Computed values

CaPdP (calcium palladium phosphide) in P-6m2, hexagonal by r2SCAN => reflectance at a wavelength of 450 nm 38 %, reflectance at a wavelength of 550 nm 51 %, reflectance at a wavelength of 633 nm 37 %, reflectance at a wavelength of 650 nm 35 %
Ca-Ru-Ga compound CaRu2Ga3 in P6/mmm, hexagonal by r2SCAN => reflectance at a wavelength of 450 nm 39 %, reflectance at a wavelength of 550 nm 41 %, reflectance at a wavelength of 633 nm 40 %, reflectance at a wavelength of 650 nm 41 %
Y5HfIr6 in Cmmm by r2SCAN => reflectance at a wavelength of 450 nm 33 %, reflectance at a wavelength of 550 nm 47 %, reflectance at a wavelength of 633 nm 61 %, reflectance at a wavelength of 650 nm 62 %
Ga2GeSb in I-42d, tetragonal by r²SCAN+rVV10 => reflectance at a wavelength of 450 nm 29 %, reflectance at a wavelength of 550 nm 25 %, reflectance at a wavelength of 633 nm 16 %, reflectance at a wavelength of 650 nm 18 %
YMg3Cu in I4mm by r2SCAN => reflectance at a wavelength of 450 nm 64 %, reflectance at a wavelength of 550 nm 57 %, reflectance at a wavelength of 633 nm 59 %, reflectance at a wavelength of 650 nm 59 %
Ti-Mn-Rh compound Ti4Mn3Rh in Pmmm, orthorhombic by r2SCAN => reflectance at a wavelength of 450 nm 51 %, reflectance at a wavelength of 550 nm 51 %, reflectance at a wavelength of 633 nm 53 %, reflectance at a wavelength of 650 nm 54 %
La2Ta3Si4 (lanthanum tantalum silicide) in P21/c, monoclinic by r2SCAN => reflectance at a wavelength of 450 nm 47 %, reflectance at a wavelength of 550 nm 49 %, reflectance at a wavelength of 633 nm 50 %, reflectance at a wavelength of 650 nm 51 %
Ag3SbSe4 in I-42m, tetragonal by r²SCAN+rVV10 => reflectance at a wavelength of 450 nm 30 %, reflectance at a wavelength of 550 nm 25 %, reflectance at a wavelength of 633 nm 22 %, reflectance at a wavelength of 650 nm 21 %